First-principles data

crystal	case	method	remark	stable charge state q at E_F = E_V (Si0.5Ge0.5) [e]	equilibrium charge state with E_F at the conduction band edge of Si0.5Ge0.5 [e]
a Si vacancy near the interface of pseudomorphic Si0.5Ge0.5 on Si(001)	3.5 Å into the Si0.5Ge0.5 from interface 1, at a site bonded to 2 Ge + 2 Si	HSE06	one site in one model; shallow levels aren't counted	0.00	-2